B2 IrAl [Pm-3m], +1.5% biaxial strain in the (111) plane, other dimensions held by DFT-HSE06 => calculated Eg 0.00 eV
GaAl2As3 [P3m1], +2.4% biaxial strain in the (0001) plane by TPSSh => calculated Eg 1.49 eV
YbPd2Pt intermetallic [No. 123], (001) plane strained biaxially by +1.6%, remaining dimensions unchanged by DFT-HSE06 => calculated Eg 0.00 eV
lead cadmium selenide (PbCd4Se5) [No. 160] by TPSS => calculated Eg 1.05 eV
cobalt ruthenium silicide (Co2RuSi2) [No. 160] by DFT-HSE06 => calculated Eg 0.00 eV
wadsleyite (Mg2SiO4) [No. 74], (001) plane strained biaxially by +3.6%, remaining dimensions unchanged by DFT-PBEsol => calculated Eg 4.11 eV [experiment: unstrained Mg2SiO4 (forsterite, Pnma): band gap 8.4 eV (single crystal)]
tungsten molybdenum chromium nitride (W2Mo2CrN5) [No. 156], external pressure of 15 GPa by PBEsol+DMFT => calculated Eg 0.00 eV
mercury zinc sulfide (HgZn3S4) [No. 156], (0001) plane strained biaxially by +2%, remaining dimensions unchanged by evGW0@r²SCAN => calculated Eg 1.98 eV
lanthanum phosphide (La2P) [No. 139], ε_biax = -2.25% in the (001) plane by DFT-PBEsol => calculated Eg 0.00 eV
Ir3Ni2Cu intermetallic [No. 99] by PBEsol+DMFT => calculated Eg 0.00 eV
Co4NiAl5 [P4/mmm] by MS1 => calculated Eg 0.00 eV
Cs2PoI6 [No. 225], ε_biax = +4.5% in the (110) plane by DFT-HSE06 => calculated Eg 2.32 eV
rubidium iron oxide (Rb2FeO4) [No. 63], spin polarisation off by DFT-PBEsol => calculated Eg 0.00 eV
Zr4Pt2NiPd intermetallic [No. 6], ε_biax = +0.8% in the (001) plane by r²SCAN-L => calculated Eg 0.00 eV
rubidium aluminum fluoride (Rb3AlF6) [No. 87] by evGW@r²SCAN => calculated Eg 11.39 eV
double perovskite Sr2AlTaO6 [Fm-3m], +2% uniaxial strain along [110] by TPSS => calculated Eg 3.70 eV
Al3GaGe4Se4 [No. 166] by DD-r²SCANH => calculated Eg 1.51 eV
B3N2P [No. 42], external pressure of 1 GPa by HSE06+D3(BJ) => calculated Eg 1.08 eV
montroydite (HgO), ε_biax = -0.8% in the (010) plane by HSE06+D3 => calculated Eg 2.66 eV [experiment: unstrained HgO (Pnma): band gap 2.2 eV]
C6H12N3OP [No. 160] by HISS+SOC => calculated Eg 6.18 eV
NiAgAl2 intermetallic [No. 225] by DFT (LDA) => calculated Eg 0.00 eV
lutetium copper nickel germanide (LuCuNiGe2) [No. 119] by DFT-HSE06 => calculated Eg 0.00 eV
Pd3InSn2 intermetallic [No. 191] by DFT-HSE06 => calculated Eg 0.00 eV
HgZn4S2Te3 [No. 8] by DFT-r2SCAN => calculated Eg 1.01 eV